DFT results

r2SCAN run on Ni₂AuSn in #59 finished: wavelength (dip in reflectance) = 480 nm, reflectance (dip in reflectance) = 41 %